{"formula": "amorphous HfO₂ with 6.7 OH per 100 Å² of surface", "case": "reaction Hf(NEtMe)4 → HfC12H32N4(H)* (in which the surface's O-H bond parts, with what it took from the surface in brackets; Hf(NEtMe)4 = tetrakis(ethylmethylamido)hafnium) at a full inhibitor layer of acetic acid (bound by AcOH + OH* → C2H3O2* + H2O; 6.7 per nm²), less one molecule per cell,, 1.19 nm² periodic slab, gas held at 10 Pa", "xc": "transition-state theory on rev-vdW-DF2//r²SCAN+rVV10", "remark": "not checked against measurements; crowded by its periodic images; one patch of a glass that a learned potential made; with estimated vibrations", "k_B T² d ln k/dT for the reaction from the adsorbed state at 250 °C [eV]": 0.92, "log10 of the rate constant from the adsorbed state in s⁻¹ at 250 °C": 4.2, "log₁₀ of the forward reaction rate per surface site (s⁻¹) at 250 °C, back reaction ignored": -9.6}